TmIr2(111) (space group Fd-3m, cubic), terminated by a half-occupied layer of Ir over Tm; r2SCAN; work function φ: 3.1 eV
Au3SbS3 (space group R3c, rhombohedral), V_Sb, at the defect's most favorable μ limit; r2SCAN with HSE06 band edges; defect formation energy ΔH_D,q (q = +2, E_F = E_V): 2.23 eV; defect formation energy ΔH_D,q (q = +1, E_F = E_V): 1.84 eV; defect formation energy ΔH_D,q (q = -1, E_F = E_V): 3.15 eV; defect formation energy ΔH_D,q (q = -2, E_F = E_V): 4.47 eV; defect formation energy ΔH_D,q (q = -3, E_F = E_V): 5.83 eV
LaRhO3 (space group Pnma), Mg on La's site, in the growth that favours it most; r2SCAN with HSE06 band edges; defect formation energy ΔH_D,q (q = 0, E_F = E_V): 1.96 eV; defect formation energy ΔH_D,q (q = -1, E_F = E_V): 2.02 eV
wolframite-type InVO4 (space group P2/c), interstitial V; r2SCAN with HSE06 band edges (remark: further charges may be stable); unpaired electron count at charge +5: 0.00; unpaired electron count at charge +4: 1; unpaired electron count at charge +3: 2; unpaired electron count at charge +2: 3; unpaired electron count at charge +1: 2
GaTe0.636Se0.364 (space group P63/mmc, hexagonal), random substitutional alloy; r2SCAN+rVV10; average volume per atom: 28 Å^3/atom
AgSbTeO6(0001) (space group P-31c, trigonal), terminated by a half-occupied layer of Ag over 3 O; r2SCAN; outward relaxation of surface Ag atoms relative to the slab center: -0.47 Å
2H-silver gallate(10-11), terminated by a half-occupied layer of Ga over O; r2SCAN; specific surface energy: 1.3 J/m2
wurtzite AlN (space group P63mc), Ga on Al's site next to S on N's site; HSE06; association energy (Ga_Al⁰ + S_N⁺ -> (Ga_Al–S_N)⁺, energy cost of separating the pair): 0.13 eV; association energy (Ga_Al⁰ + S_N⁰ -> (Ga_Al–S_N)⁰, energy cost of separating the pair): 0.24 eV; association energy (Ga_Al⁰ + S_N⁰ + e⁻ -> (Ga_Al–S_N)⁻, energy cost of separating the pair): 0.55 eV
MgHg2Te3 (space group Cc, monoclinic), V_Te, Wyckoff 4a (0.37, 0.08, 0.13), at the chemical potential limit that most favors the defect; r2SCAN+rVV10 with HSE06 band edges (remark: further charges may be stable); formation energy with the Fermi level at midgap: 1.38 eV
antiperovskite Yb3SnO (space group Pm-3m), (111) surface, ending in Yb3Sn over O; r2SCAN; work function φ: 3.4 eV
double perovskite yttrium nickel manganite(10-1), terminated by O over O and O, from the bulk band edges; HSE06; ionization potential (IP): 6.6 eV
SrAg2(011) (space group Imma, orthorhombic), terminated by Ag over SrAg; r2SCAN; outward relaxation of surface Ag atoms relative to the slab center: -0.23 Å
Ta3SiTe6(010) (space group Pnma, orthorhombic), terminated by 3 Te over Ta3Si; r2SCAN+rVV10; cleavage energy per unit area: 23.9 meV/Å²; average surface stress (f_xx + f_yy)/2 (positive in tension): 0.0 N/m
Cs3PuO4(OH)2·3H2O(100) (space group C2/c, monoclinic), terminated by a half-occupied layer of CsO over H; r2SCAN; atom-projected moment m of the Pu atoms closest to the surface: 0.95 μ_B
wurtzite magnesium selenide(10-10), terminated by MgSe over MgSe; r2SCAN+rVV10; specific surface energy: 0.6 J/m2
Li2Ti6O13 (space group C2/m), Ti vacancy, site 4i at 0.23 0 0.77; r2SCAN with HSE06 band edges (remark: further charges may be stable); full width at half maximum of the emission band at 300 K for electron capture at charge -1: 0.85 eV